| Crystal | Case | Theory | Remark | Result |
|---|---|---|---|---|
| a-SiO$_2$ slab with 4.1 surface OH per nm² | reaction [C4H12NSi]* + Ru(C6H6)(chd) → [C4H12NSi]Ru(C6H6)* + chd (Ru(C6H6)(chd) = (benzene)(1,3-cyclohexadiene)ruthenium) at a full inhibitor layer of bis(dimethylamino)dimethylsilane (bound by SiMe2(NMe2)2 + H* → SiC4H12N* + C2H7N; 2.1 per nm²), less one molecule per cell,, in-plane cell area 1.45 nm² | optB88-vdW//r²SCAN+rVV10 | not checked against measurements; one patch of a glass that a learned potential made; the reference layer relaxed to a lower form; the slab has a lower form | reaction energy (from the separated reactants to the separated products) 2.03 eV |
| bare (110) face of tungsten | reaction [C2H6N]* + Hf(OiPr)4 → OiPr* + [C2H6N]Hf(OiPr)3 (Hf(OiPr)4 = tetraisopropoxohafnium) at a full inhibitor layer of bis(dimethylamino)dimethylsilane (bound by SiMe2(NMe2)2 → SiC4H12N* + C2H6N*; 1.3 per nm²), in-plane cell area 1.48 nm² | optB88-vdW//r²SCAN+rVV10 | not checked against measurements | reaction energy (from the separated reactants to the separated products) 0.44 eV |
| a-HfO$_2$ slab with 6.7 surface OH per nm² | reaction [C2H5O]* + Ru(tmm)(CO)3 → [C2H5O]Ru(tmm)(CO)2* + CO (Ru(tmm)(CO)3 = tricarbonyl(trimethylenemethane)ruthenium) at a full inhibitor layer of ethanol (bound by EtOH + OH* → C2H5O* + H2O; 5.9 per nm²), less one molecule per cell,, in-plane cell area 1.19 nm² | rev-vdW-DF2//r²SCAN+rVV10 | not checked against measurements; one patch of a glass that a learned potential made | reaction energy (from the separated reactants to the adsorbed products) 1.82 eV; reaction energy (from the separated reactants to the separated products) 2.23 eV |
| CH$_3$CHCH$_2$* → CH$_3$CCH$_2$* + H* on the N-terminated ε-TaN(10$\bar{1}$1) surface | - | RPBE//rev-vdW-DF2 | not checked against measurements | reaction energy (each species adsorbed separately) -0.40 eV |
| elementary step MoO$_2$I$_2$* + H* → MoO$_2$I* + HI* on Mo(321) | - | r²SCAN+rVV10//rev-vdW-DF2 | this method puts whole depositions too far uphill | reaction energy (each species adsorbed separately) 2.53 eV |
| surface reaction CCHC(C)CH(C)O_ads → CCHC(C)CHO_ads + C$_{ads}$ over Ru(10$\bar{1}$1) | - | RPBE//rev-vdW-DF2 | not checked against measurements | reaction energy (each species adsorbed separately) -1.21 eV |
| SiCl$_3$F(a) → SiCl$_3$(a) + F(a) on the Si-terminated (111) face of NiSi$_2$ | - | r²SCAN+rVV10//rev-vdW-DF2 | not checked against measurements | reaction energy (each species adsorbed separately) -0.90 eV |
| decomposition of adsorbed RhCl(PF$_3$) to adsorbed RhCl and adsorbed PF$_3$ on the Rh(211) surface | - | r²SCAN+rVV10//rev-vdW-DF2 | this method puts whole depositions too far uphill; the slab's lower magnetic state isn't used | reaction energy (each species adsorbed separately) -0.26 eV |